With PBEsol ΔSCF on r2SCAN+rVV10 geometries, we obtain for a Ga atom (in C2H6Ga; bonded to 2 C, and to F and O of the surface) of reacted GaMe3 (split into C2H6Ga (on F and O) and CH3 (on Zn)) on fluorinated w-ZnO(10-10), 11.9 F nm⁻² (coverage 0.75 per nm²) (remark: its lab check passed, but had no case like this; the surface is metastable, as it has a lower form; its calibration, in a metal, may not carry over; other products may be lower) a Ga 2p3/2 BE (vs. E_vac of the adsorbate-free surface, one-point calibration to experiment) of 1123.31 eV.
With HSE06 ΔSCF on r2SCAN+rVV10 geometries, we obtain for a surface Ga atom (bonded to 3 As, and to O of the adsorbate; 0.5 Å below the adsorbate-free surface's top heavy atom) beside intact adsorbed H2O2 on bare GaAs (110) substrate (coverage 0.74 per nm²) (remark: its lab check passed, but had no case like this; its calibration, in a metal, may not carry over; at best metastable, as a reacted form is lower) a Ga 2p3/2 BE (vs. E_vac of the adsorbate-free surface, one-point calibration to experiment) of 1122.06 eV.